Calculated properties

| Compound | Symmetry | Theory | Result |
|---|---|---|---|
| In4AlBi3Sb2 | C2 | r2SCAN | mean distance from Sb to its 4 nearest neighbours 2.811 Å; mean distance from Bi to its 4 nearest neighbours 2.888 Å |
| Zn2Ga2Sn2BiSb5 | C2 | r2SCAN | mean distance from Sb to its 4 nearest neighbours 2.710 Å; mean distance from Bi to its 4 nearest neighbours 2.839 Å |
| In2Ga2AsSb3 | Pm | r2SCAN | mean distance from Sb to its 4 nearest neighbours 2.732 Å |
| In2GaAlSb2P2 | P1 | r2SCAN | mean distance from Sb to its 4 nearest neighbours 2.731 Å |
| Ba4BiSb3O10 | P1 | r2SCAN | mean distance from Sb to its 4 nearest neighbours 2.155 Å |
| Zn2SnSiSbP3 | P1 | HSE06 | mean distance from Sb to its 4 nearest neighbours 2.626 Å |
| In3AlN2Sb2 | Cm | PBEsol | mean distance from Sb to its 4 nearest neighbours 2.774 Å |
| CuSbS4 | C2/c | r2SCAN+D3(BJ) | mean distance from Sb to its 4 nearest neighbours 2.352 Å |
| InGa3SbAs3 | Pm | r2SCAN | mean distance from Sb to its 4 nearest neighbours 2.633 Å; mean distance from As to its 4 nearest neighbours 2.528 Å |
| Zn2GeSiSb3As | P1 | r2SCAN | mean distance from Sb to its 4 nearest neighbours 2.623 Å |
| Zn2SnSiSb2P2 | P1 | HSE06 | mean distance from Sb to its 4 nearest neighbours 2.668 Å |
| InGa3PSbAs2 | Pmm2 | HSE06 | mean distance from Sb to its 4 nearest neighbours 2.633 Å |